Calculated properties

- Cs2PdAuI5 [P4/mmm]: r²SCAN G 7 GPa, Young's modulus 18 GPa
- monoclinic SrHfGeO5 [C2/c, No. 15]: r²SCAN compression modulus 112 GPa
- tetragonal Sc5Ti2Al13 [P4/mmm, No. 123], (113) surface plane: r²SCAN work function Φ 4.02 eV
- TlRh2O4 [R-3m], (0001) surface: r²SCAN surface energy per unit area 0.13 J m-2
- Na3Mg2Nb9Ru2 [P4/mmm]: r²SCAN compression modulus 53 GPa
- cubic Cu3ZnScTe4 [P-43m, No. 215]: r2SCAN+rVV10 net magnetic moment μ 0.00 μ_B/atom
- orthorhombic MgTaNb2 [Cmme, No. 67]: r²SCAN heat of formation 0.05 eV per atom
- tetragonal Ti3Os5Ge2 [I4/m, No. 87], interstitial O: r²SCAN E_bind (single O interstitial) 0.37 eV, ΔV on adding one O atom 9.9 Å³, net cell magnetic moment change ΔM for one added O atom 0.00 Bohr magnetons
- orthorhombic W5ReSi12 [Cmme, No. 67]: r²SCAN compression modulus 235 GPa
- trigonal HfSi2N4 [P-3m1, No. 164]: HSE calculated direct band gap 2.69 eV, calculated E_g (with SOC) 2.08 eV
- rhombohedral LaY12Zr2MoO24 [R-3, No. 148]: r²SCAN G 58 GPa, Young's modulus 155 GPa
- tetragonal SrCuAl3 [I4mm, No. 107]: r²SCAN net magnetic moment μ 0.00 μ_B/atom